Simulation summary

DFT-PBEsol predicts that monoclinic Ag$_{2}$O$_{6}$TeZn$_{2}$ in C2/m, no. 12 (under 4 GPa) has a lowest optical phonon at the zone centre (negative if imaginary) of 52.46 cm⁻¹.
r2SCAN+D3(BJ) predicts that monoclinic ordered SrCaMgSbAs$_{0.5}$P$_{0.5}$ in Cm, no. 8 has a computed band gap of 1.0 eV.